Computed values

the intermediate in the aqueous cleavage of the Zr-N bond of Zr(OH)3-NHZr(OH)3 (a cluster model of the oxidised surface of a nitride of Zr) by HF, 3 further explicit waters, etchant at 1 mol/L, a path on which the metal first binds the new group; at this point: with the bond whole and a new group other than water on the metal / ωB97M-V/SMD//B3LYP-D4 / Wiberg bond index of the Zr–N bond to the leaving group: 0.44 / partial charge on the central Zr from IAO population analysis: 1.76 e / q_IAO(leaving N): -0.98 e / WBI of the newly formed Zr–F bond: 0.65
polar orthorhombic (Pca21) HfO2 with La on 6.25% of the cation sites and Mo on 3.12% of the cation sites, stress-free, one quasi-random Hf29La2MoO64 cell / r2SCAN+rVV10 / average Bader charge per La atom: 2.15 e / average Bader charge per Hf atom: 2.73 e / average Bader charge per Mo atom: 2.84 e / average Bader charge per O atom: -1.35 e